Simulation summary

Q: What does rev-vdW-DF2 give for Li2CdSnS4 [Pmn21] (+3.6% biaxial strain parallel to (001), zero out-of-plane strain)?
A: The effective mass of electrons is 0.25 m0.

Task: estimate the DFT-LDA result for ordered Ba0.5Sr0.5HfO3 [Fm-3m].
Answer: harmonic mean of the directional hole effective masses 1.219 m0

Task: estimate the GGA-PBEsol result for ordered In0.25Ga0.25Al0.5N [P3m1] (remark: without LO-TO splitting).
Answer: top zone-centre optical mode 799 1/cm

Task: estimate the PBE+U result for AgCrTaO4 [P4322].
Answer: net spin moment 0.00 Bohr magnetons per atom